Computed values

1. AuPdV (I4mm), (110) slab, 13.6 Å thick layer: HSE06 hybrid DFT electronic DOS in a window of about ±0.2 eV centered on the Fermi energy 0.327 states/eV per atom, spin polarization near the Fermi level -3.65 %, maximum spin magnetic moment on a single atom 2.639 μB
2. Li2MnTeO6 (R3), V substituting for Te, 1 in 4: HSE06 hybrid DFT (remark: doubtful: the run may have ended in a false, metastable or unconverged electronic or spin state) calculated largest energy gap near the Fermi level 2.077 eV, calculated energy of the lowest unoccupied state relative to the highest occupied state 0.000 eV
3. Ti6Ir7Al16 (Fm-3m), Ga substituting for Al (13-fold site), 1 in 16: HSE12 (remark: doubtful) electronic DOS in a window of about ±0.4 eV centered on the Fermi energy 0.345 states/eV per atom
4. HgMg3SeTe3 (R3m): GGA-PBEsol incompressibility 38 GPa
5. AlAs2Ga3N2 (P1): r2SCAN meta-GGA cell length a 3.616 Å, lattice parameter b 6.197 Å, lattice parameter c 6.955 Å, mass density 5.231 g/cm^3, mean nearest-neighbor separation 2.078 Å, average Al nearest-neighbor distance 1.866 Å
6. AgInMg2Se4 (I-42m): PET-OMat-S+D3(BJ) (machine-learned potential) Voigt–Reuss–Hill shear modulus 13.29 GPa, modulus of elasticity (Hill average) 36.62 GPa, C11 62.67 GPa, C12 47.20 GPa, C13 43.90 GPa, C33 55.42 GPa
7. ZnIn2SnO6 (R3), Ge substituting for Sn, 1 in 7: r²SCAN+rVV10 calculated largest energy gap near the Fermi level 1.873 eV, calculated energy of the lowest unoccupied state relative to the highest occupied state 1.873 eV
8. Ti2Fe3Ge2 (R3m), neutral Ge interstitial, 28-atom cell: GGA-PBEsol electronic DOS in a window of about ±0.4 eV centered on the Fermi energy 0.732 states/eV per atom, net spin magnetization integrated over the cell 0.000 μB, maximum spin magnetic moment on a single atom 0.000 μB
9. As5Ga6P (C2), (100) slab, 11.9 Å thick layer: r²SCAN+SOC IP 5.19 eV
10. ordered CdSe0.8Te0.2 (I-4): PET-OMat-S (machine-learned potential) E_f -0.59 eV/atom
11. ordered WS1.5Te0.5 (C2/m), two-dimensional crystal, 3-layer: r²SCAN+SOC (remark: doubtful) electron affinity 4.51 eV
12. Mg2ScZn (F-43m), neutral magnesium vacancy (next to 4 Mg and 4 Zn), 32 atoms per supercell: r²SCAN+D3(BJ) electronic DOS in a window of about ±0.4 eV centered on the Fermi energy 0.392 states/eV per atom
13. CoGeTi (P31m): N12 electronic DOS in a window of about ±0.4 eV centered on the Fermi energy 0.837 states/eV per atom, spin polarization near the Fermi level 0.99 %, maximum spin magnetic moment on a single atom 0.056 μB
14. S6Se4Sn4Ta (P3m1), antimony at the tin position (site 2 of 4), 1 of 12 replaced: rev-vdW-DF2 (remark: doubtful: it includes the strain energy of another functional's geometry) substitutional energy 0.88 eV
15. CsSe2V (C2/c), (001) slab, 10.6 Å thick layer: HSE06 hybrid DFT (remark: doubtful: this k-mesh is coarse for a metal) electron affinity 3.25 eV
16. HfIr3WZr (R3m): optB88-vdW (remark: doubtful: the cell and its end members may not have kept one structure) mixing energy relative to HfZrW4 and HfZrIr4 in the F-43m structure -103.9 meV per atom
17. GeHgSe (Pmn2_1), (100) slab, 9.7 Å thick layer: r2SCAN meta-GGA surface energy per unit area 0.20 J m⁻²
18. AgGaZn2 (P4/mmm), aluminum at the zinc position, 1 of 16 replaced: BEEF-vdW (remark: doubtful: it includes the strain energy of another functional's geometry) substitutional energy 0.17 eV
19. AuCaGaIn (C2/m), (100) slab, 15.6 Å thick layer: HSE06 hybrid DFT work function Φ 3.21 eV
20. CaPb4S5 (I4/m), neutral sulfur vacancy (next to 2 Ca and 4 Pb), 40 atoms per supercell: DD-RSH-CAM calculated largest energy gap near the Fermi level 0.842 eV, calculated energy of the lowest unoccupied state relative to the highest occupied state 0.842 eV
21. LaGa2Ge2 (P-3m1), neutral Ge interstitial, 30-atom cell: HSE06 hybrid DFT electronic DOS in a window of about ±0.4 eV centered on the Fermi energy 0.268 states/eV per atom
22. N7Nb2Ta2Ti3 (Cm), neutral titanium vacancy (site 1 of 3), vs. pure elements, 42 atoms/cell: HSE06 hybrid DFT (remark: doubtful: it includes the strain energy of another functional's geometry) ΔEf 3.21 eV
23. AgCr2O8Sc (I-4m2), neutral oxygen vacancy (2-fold site), 36 atoms per supercell: RS-DDH calculated energy of the lowest unoccupied state relative to the highest occupied state 1.772 eV, net spin magnetization integrated over the cell 2 μB, maximum spin magnetic moment on a single atom 0.936 μB
24. CuHf5Rh4 (P4/mmm): GGA-PBEsol electronic DOS in a window of about ±0.4 eV centered on the Fermi energy 0.794 states/eV per atom
25. CuSbSn (P3m1): optB88-vdW electronic DOS in a window of about ±0.4 eV centered on the Fermi energy 0.416 states/eV per atom
26. AlMgNi2 (Fm-3m), neutral aluminum on the magnesium site, vs. pure elements, 32 atoms/cell: GGA-PBEsol ΔEf -1.21 eV
27. PdTa3 (Cmmm), (100) slab, 8.6 Å thick layer: DFT-LDA work function Φ 4.29 eV
28. CoNi2Si5V (Imm2), (010) slab, 5.7 Å thick layer: GGA-PBEsol surface energy per unit area 2.01 J m⁻²
29. Ti4Cu9Ag3 (Pm-3m): MACE-MPA-0 (machine-learned potential) Voigt–Reuss–Hill shear modulus 38.42 GPa, modulus of elasticity (Hill average) 104.9 GPa, highest Γ-point phonon frequency of the simulation cell 241.5 cm⁻¹, Poisson's ratio νH in the Hill approximation 0.365
30. Cu2Sc2Sn (P4/mbm): PET-MAD-S 1.6 (machine-learned potential) (remark: without LO-TO splitting) maximum zone-center phonon frequency (no LO-TO splitting) 245 cm⁻¹
31. In8Sn3 (C2/m), (110) slab, 4.3 Å thick layer: WC (remark: doubtful: it includes the strain energy of another functional's geometry) surface energy per unit area 0.55 J m⁻²
32. Ir2SnSr2 (C2/c), (010) slab, 9.1 Å thick layer: r2SCAN meta-GGA work function Φ 3.30 eV